Computed values

An O atom (bonded to 2 Ga and 1 Zn; to 1 In, 2 Ga and 1 Zn without the defect; 3.38 Å from the defect) at interstitial H (charge -1; as H on metal; nearest metals In at 2.0 Å, In at 2.0 Å, Zn at 2.4 Å, Zn at 2.9 Å and In at 3.1 Å) in underdense amorphous InGaZnO4 of density 5.53 g/cm³ was studied in r2SCAN (remark: not checked against measurements; a learned potential made the glass; usually not the lowest form at this charge; without the cell's charged background, about 0.2 eV higher per unit of positive charge; with the core hole its sign may differ), where its initial-state O 1s binding-energy shift (relative to its element's mean in the defect-free film) equals -0.19 eV and its initial-state O 1s binding-energy shift (relative to the same atom without the defect) equals -0.13 eV.